Simulation summary

1. aqueous conversion of [Ru(C10H12N2O8)(H2O)]²⁻ (octahedral, singlet, ligand bound by 2 amine N and 3 carboxyl O) to [Ru(C10H12N2O8)]²⁻ (octahedral, singlet, ligand bound by 2 amine N and 4 carboxyl O), balanced by liquid water; ligand, in any protonation state: ethylenediaminetetraacetate: r²SCAN-D4/SMD//B3LYP-D4 with no outer waters (remark: not checked against measurements) ΔG° at 25 °C -11.6 kJ mol⁻¹
2. perovskite SrTiO3 with 1 Pb for Sr in 8 formula units, stress-free, space group R3, pseudocubic axes a ≤ b ≤ c: r²SCAN+rVV10 (remark: not checked against measurements; the cell is polar, so this may be a frozen ferroelectric's response; omits the quantum motion that keeps real SrTiO3 non-polar; includes local shifts around the defects) polarization P from ionic displacements and formal charges 14.7 μC/cm2
3. amorphous In-Zn-O with In:Zn = 5:1, O atom (bonded to 3 In and 1 Zn; 2.90 Å from the defect) at interstitial H (charge +1; as a hydroxyl; nearest metals In at 2.6 Å, In at 2.6 Å, In at 2.6 Å, In at 2.8 Å and Zn at 2.8 Å): HSE06 on r²SCAN geometries (remark: such values missed their lab check; a learned potential made the glass; includes a lasting rearrangement of the glass) ¹⁷O quadrupolar coupling constant C_Q 2.68 MHz
4. NH2/NH-bearing β-Si3N4(0001) (6.0 and 6.0 per nm² respectively) after 4.0 exchanges per nm² of NH2 for F, one impact of a neutral 25 eV Ar atom, incident along the normal, aimed at a point 0.1 Å from the highest Si atom, on a line that passes 0.54 Å from H 0.8 Å above the top and 0.95 Å from N at the top, slab at 0 K, at the moment of the greatest force on the projectile: r²SCAN molecular dynamics (remark: the total energy wasn't well conserved; one trajectory, not a mean) kinetic energy (KE) of the impinging particle 3.28 eV
5. interstitial C near the interface of SiO2 on Si3N4, 1.3 Å into the amorphous SiO2 from interface 2, bonded to 1 N + 1 O + 1 Si at charge +2, bonded to 1 O + 2 Si at charge -2: HSE06 (remark: one site in one model; the defect moves or rebonds away from this site) total spin magnetization in charge state 0 0.00 μ_B, distance from the C atom to its nearest bonded neighbor, H, in the 0 charge state 1.088 Å, IAO atomic charge of C for the defect in charge state 0 -0.59 e
6. 4H-SiC (space group P63mc), O on C's site next to interstitial H, on the hexagonal site of C, net spin 0 μB at charge +3 and 1 μB at charge +2: HSE06 (remark: one charge is never the lowest (negative U); the pair isn't bound at some charges) generalised configuration coordinate offset ΔQ between the +3 and +2 charge states 4.07 amu^½ Å, max. atomic displacement, +3/+2 0.84 Å
7. rhenium interfacial diffusion at the coincidence-lattice interface of Mo(110) against Ti-terminated TiN(111), 14:13 heterointerface supercell, azimuthal angle 0.8°, misfit strain of 0.2% and -2.7% accommodated in TiN: PBEsol (remark: the same calculation in r2SCAN missed its lab check; an idealized interface; may depend on the cell's width) Em^[-111] (Re interstitial/interstitialcy) 0.68 eV, Em^[1-12] (Re interstitial/interstitialcy) 0.68 eV
8. *PtF3 → *PtF2 + *F over Pt(111): RPBE//rev-vdW-DF2 Ea from the adsorbed reactant 1.13 eV
9. layer of adsorbed NH3 on aluminum-terminated NiAl (100), supercell area of 1.0 nm²: harmonic free energies on optB88-vdW//rev-vdW-DF2 (remark: not checked against measurements; rough, and ignores reactions) equilibrium coverage at 200 °C and 10 Pa NH3 3.0 per nm², equilibrium coverage at 300 °C and 10 Pa NH3 0.0 per nm², equilibrium coverage at 400 °C and 10 Pa NH3 0.0 per nm²
10. aqueous cleavage of the Si-N bond of Si(OPO(OH)2)(OH)2-NHSiH3 (a cluster model of nitride in phosphoric acid) by HF with H3PO4, with 3 extra water molecules treated explicitly, 1 mol L⁻¹ preassembled etchant, via an associative pathway: PBE0-D3(BJ)/SMD//B3LYP-D4 (remark: this method missed its lab check) ΔG(separated reactants → reactant complex) at 25 °C -14.6 kJ mol⁻¹, Gibbs free energy change at 25 °C from the separated reactants to transition state 1 (Si-O bond-forming step) 15.9 kJ mol⁻¹, free energy of intermediate 1 (adduct) at 25 °C with respect to the separated reactants -19.7 kJ mol⁻¹, Gibbs free energy of TS2 (Si–F bond formation with H transfer) relative to the separated reactants at 25 °C 12.7 kJ mol⁻¹, Gibbs free energy change from the separated reactants to the second intermediate, an adduct, at 25 °C -43.8 kJ mol⁻¹, G(TS3, Si-O breaking) − ΣG(isolated reactants) at 25 °C 3.6 kJ mol⁻¹
11. reaction HI* → H* + I* on Ru(0001) precovered with 1.9 (EtCp) per nm², supercell area of 1.59 nm²: harmonic transition-state theory on RPBE//rev-vdW-DF2 log₁₀(k_−1/s⁻¹), reverse step, per site with θ = 1 for each reacting adsorbate, T = 300 °C -7.4
12. Ni2Al3 (space group P-3m1), unsupported 1.2-nm-thick nanosheet with (11-20) faces, made, thickness of 6 atomic planes: r2SCAN (remark: not checked against measurements) excess energy with respect to bulk at 0 K 0.263 eV atom⁻¹, (E − E_bulk)/A at 0 K (A the nominal surface area) 1.88 J m-2
13. otherwise clean Si0.5Ge0.5(001)-2×1, strained to the lattice of Si (−2.0%), reaction SH* → S* + H* (decomposition of an adsorbed fragment; the group's H moves to a surface Si atom that is two bonds from its site) at the two atoms of one dimer (Si-SH and Si-H), 2.36 nm² cell: r²SCAN+rVV10 (remark: one random arrangement of the alloy; the reference surface relaxed to a lower form) d(H–Si) at the TS (bond formed) 1.65 Å, transition-state interatomic distance of the S–H bond broken in the reaction 1.92 Å, νi(TS), lower bound 689 cm^-1
14. CH3CH2OH(ad) → CH3CHOH(ad) + H(ad) on Cp/Rh(111) (Cp precoverage 1.9 × 10¹⁴ cm⁻²), supercell area of 1.57 nm²: RPBE//rev-vdW-DF2 (remark: the reactant is unbound in this method, so this means little) Ea from the adsorbed reactant 0.75 eV
15. 2H-MoS2 (space group P63/mmc), Nb(Mo)–O(S), 2H polytype, at the measured lattice, charge -1, Cs symmetry, local vibrational mode: the 3rd highest of 4: r2SCAN (remark: may lie within the host's longitudinal optical band) ν_harm 486 cm^-1
16. zinc-blende GaP (space group F-43m), Zn(Ga)–V(P), charge +1, spin 1/2, about C3v symmetry, nucleus: P with 4 Ga at 2.36 Å, 5.79 Å from the atom with the most spin, mean of 6 alike: HSE06 (remark: this charge is never the stable one; the isotropic part lacks core polarization) ³¹P isotropic hyperfine interaction a_iso 16.0 MHz, axial hyperfine parameter b of phosphorus-31 (with A∥ = a + 2b) 1.29 MHz
17. Nb (space group Im-3m), freestanding NW (wire axis ∥ [100], D = 2.05 nm), 60 atoms per period: r2SCAN average relaxation-induced bond strain with respect to the ideal as-cut geometry -1.2 %, maximum wire width measured from nucleus to nucleus 19.5 Å
18. Al3Sc (space group Pm-3m), randomly distributed H interstitials, 5.8 for every 100 lattice sites, starting position chosen with an ML potential: r²SCAN on PBEsol geometries (remark: the interstitials may not be on their most stable site) energy change per interstitial when started instead from the DFT-search site 0.02 eV
19. TaN (space group P-62m), point defect Pd(N): r2SCAN (remark: not checked against measurements; may not be converged with the cell's size) defect formation energy of dissolved Pd, chemical potentials set by bulk Pd and N2 8.23 eV
20. ZnInGaO4 (space group R3m), point defect W(In), ordered supercell, q = +2, 1 unpaired e⁻, free carriers excluded as phonon scatterers, 1×10²⁰ defects/cm³, averaged over all directions: PBEsol (partly with r²SCAN force constants) + T-matrix and Boltzmann transport (remark: the same calculation in r2SCAN missed its lab check on dopants that give free carriers; the defect's scattering is probably a little low; leaves out scattering by the defect's spin or reorientation; the change in the bonds probably reaches beyond the atoms calculated; the real, disordered material conducts heat much less well; probably a little high, from the phonon mesh; sensitive to a small gap between the defect's levels) reduction in lattice thermal conductivity at 300 K 26 %, excess thermal resistivity at 300 K 16 m K/kW
21. GaN (wurtzite), In content 16.7% of cation sites, biaxially strained (0%) (0001) film, single Ga40In8N48 SQS, coherent polarization reversal through the layered hexagonal phase: r²SCAN+rVV10 mean displacement of the anion sublattice relative to the cation sublattice 1.291 Å, effective charge of an anion over its travel -2.97 e
22. subsurface interstitial O under the Mo/Si-terminated tetragonal MoSi2(110) surface, the most weakly bound atom of an adsorbed layer of 5.6 O atoms/nm² (3 per cell), with the others left on the surface, most stable site up to 2.15 Å deep: rev-vdW-DF2 (remark: metastable, as a structure with another adatom moved lies lower) maximum displacement d_max of any host atom in response to all O in the supercell 1.13 Å, E_strain of the host lattice (whole cell, due to all O atoms) 1.95 eV
23. Si adatom on a freestanding 1T-phase SnS2 monolayer: rev-vdW-DF2 (remark: a further charge may be stable) preferred charge state when the Fermi level lies at the middle of the band gap 1 e
24. RuSi (space group Pm-3m), interstitial Pt (Pt(i)) diffusion: r2SCAN QTAIM (Bader) net atomic charge of Pt at the saddle point -1.64 e, transition-state platinum magnetic moment 0 μ_B, relaxation volume at the saddle point 31.2 Å3, nearest platinum-silicon distance at the transition state 2.12 Å, nearest platinum-ruthenium distance at the transition state 2.37 Å